Calculated properties

rev-vdW-DF2 run on clean Si0.75Ge0.25(001)-2×1, band of the Si-H stretch of SiH bonded to Ge and two Si (one mode per cell) at the reacting site after the step SiH2Cl2(g) → SiHCl2* + H* (at the two atoms of one dimer (bare Si and bare Si)), cell area 2.4 nm² (remark: the product may have lower forms) finished: wave number (harmonic) = 2082 1/cm
transition-state theory on r²SCAN+rVV10 run on a-SiO2 slab with 4.1 surface OH per nm², reaction O-[C4H12NSi]* + Ti(NMe2)4 → O-Ti(NMe2)3* + [C4H12NSi]NMe2 (Ti(NMe2)4 = tetrakis(dimethylamido)titanium) at a full inhibitor layer of bis(dimethylamino)dimethylsilane (bound by SiMe2(NMe2)2 + H* → SiC4H12N* + C2H7N; 2.1 per nm²), less one molecule per cell,, 1.45 nm² slab cell, gas phase at 10 Pa (remark: not checked against measurements; a higher saddle may lie on the way; an unconfirmed saddle; one patch of a glass that a learned potential made; the reference layer relaxed to a lower form; the slab has a lower form; with estimated vibrations) finished: log10 A (s⁻¹), reaction from the adsorbed state, 250 °C = 11.8, base-10 logarithm of the unimolecular rate constant from the adsorbed state in s⁻¹ at 250 °C = -2.1
RPBE//rev-vdW-DF2 run on step in which adsorbed Al(CH3)3Cl and adsorbed TaCl4 react to give adsorbed Al(CH3)2Cl and adsorbed Ta(CH3)Cl4 on Al-terminated Al3Ta(110) (remark: this method puts whole depositions too far uphill; the program warned about an electronic state) finished: reaction energy for separately adsorbed reactants and products = 0.43 eV
B2GP-PLYP-D3(BJ)//ωB97X-D3(BJ) run on the gas-phase dissociative electron attachment e⁻ + AsOBr3 → AsOBr2 + Br⁻ (remark: not checked against measurements) finished: thermodynamic energy threshold E_thr at 0 K = -0.91 eV
HSE06 run on an O vacancy near the interface of monoclinic HfO2(001) on amorphous SiO2, 0.2 Å into the monoclinic HfO2 from interface 1, total charge +1, reaction: H in the O vacancy → the vacancy + H on a nearby anion (remark: one path at one site in one model; a route with other bond changes is lower; an end point may not be fully relaxed; the path dips below its start; not checked against measurements) finished: activation barrier in the forward direction = 2.15 eV
HSE06 run on wurtzite GaN with Zn on 16.7% of the cation sites and Ge on 16.7% of the cation sites, stress-free, one quasi-random Ga32Zn8Ge8N48 cell (remark: not checked against measurements) finished: c-axis longitudinal acoustic velocity with piezoelectric stiffening = 7.93 km/s
ωB97M-V/SMD//B3LYP-D4 with no outer waters run on aqueous conversion of [Ce(C2H4O2)(OH)(H2O)7]³⁺ (capped square antiprismatic, singlet, ligand bound by 1 carboxyl O, protonated at carboxyl O) to [Ce(C2H3O2)(H2O)8]³⁺ (capped square antiprismatic, singlet, ligand bound by 1 carboxyl O), balanced by liquid water; ligand, in any protonation state: acetate (remark: not checked against measurements) finished: standard ΔG at 25 °C = -0.2 kJ mol⁻¹
HSE06 on r²SCAN geometries run on am-InGaZnO4, Zn atom (bonded to 4 O; to 5 O without the defect; 2.57 Å from the defect) at an O vacancy (charge +2; the missing O was bonded to 2 In and 2 Zn; nearest metals Zn at 2.1 Å, In at 2.3 Å, In at 2.4 Å, Zn at 2.6 Å and Ga at 3.2 Å) (remark: such values missed their lab check; a learned potential made the glass) finished: nuclear quadrupole coupling constant C_Q of ⁶⁷Zn = 23.7 MHz
r²SCAN on PBEsol geometries run on HfN (hafnium nitride) (Fm-3m), Ti randomly substituted for Hf, 12.0 defects per 100 lattice sites, i.e. 24% of the Hf sublattice finished: rough proportion of the projected density of states (PDOS) at the Fermi energy due to hafnium = 44 %, rough proportion of the projected density of states (PDOS) at the Fermi energy due to nitrogen = 14 %, rough proportion of the projected density of states (PDOS) at the Fermi energy due to titanium = 42 %
harmonic transition-state theory on r²SCAN+rVV10//rev-vdW-DF2 run on dissociation of adsorbed CH3C(O)O into adsorbed CH2C(O)O and H on Ir(111) (remark: the same calculation in rev-vdW-DF2 missed its lab check on barriers) finished: log10 of the forward rate constant in s⁻¹ at 200 °C = 0.9, log10 of the forward rate constant in s⁻¹ at 300 °C = 2.9, log10 of the forward rate constant in s⁻¹ at 400 °C = 4.3, log10 of the reverse reaction rate per site in s⁻¹ at unit coverages and 300 °C = 5.1
PBEsol (partly with r²SCAN force constants) + T-matrix and Boltzmann transport run on hexagonal gallium nitride, point defect Rh_Ga, q = +2, defect density 1×10²⁰ cm⁻³, without phonon-carrier scattering, orientational average (remark: the same calculation in r2SCAN missed its lab check on dopants that give free carriers; the defect's scattering is probably a little low; from a small supercell, whose images affect the defect strongly) finished: reduction in lattice thermal conductivity at 300 K = 46 %, 300 K thermal resistivity rise due to defects = 3.8 m K/kW
r²SCAN+rVV10 run on isolated lithium adatom on an unsupported 2H-MoS2 monolayer (remark: depends on the cell's size; a carrier spreads over the cell; not checked against measurements) finished: formation enthalpy of the neutral defect with respect to bcc Li = -0.38 eV
RPBE on rescaled rev-vdW-DF2 geometries run on Cu in place of one Si atom in the top plane of the Mo/Si-terminated tetragonal MoSi2(110) surface (remark: the same calculation in rev-vdW-DF2 missed its lab check on pure metals; reference state: run without spin, though it may be magnetic) finished: segregation energy ΔE_seg referenced to a like site 4.5 Å beneath the surface (negative values favour this site) = -1.27 eV
ωB97M-V//ωB97X-D3(BJ) run on the gas-phase dissociative electron attachment e⁻ + InFI → InI + F⁻ (remark: not checked against measurements) finished: thermodynamic energy threshold E_thr at 0 K = -0.44 eV
r2SCAN run on 4H-SiC (P63mc), interstitial Au, in the lowest form on its migration path (remark: a rival form or path lies close; not checked against measurements) finished: P_min (q = +1, EF at VBM), lowest principal value of the elastic dipole tensor Pij (P > 0 for expansion) = 21.7 eV, elastic dipole P_mid (intermediate eigenvalue, positive for outward expansion of the crystal), charge +1, EF = VBM = 30.4 eV, highest elastic dipole principal value for the defect with charge +1, Fermi level at the top of the valence band (expansion positive) = 40.4 eV
optB88-vdW//r²SCAN+rVV10 run on bare Cu(110) slab, reaction BuSH → SH* + C4H9* (BuSH = butanethiol), 1.08 nm² supercell (remark: r2SCAN+rVV10 missed its lab check on barriers) finished: transition-state energy relative to the adsorbed state = 1.03 eV, ETS relative to the separated reactants = -0.07 eV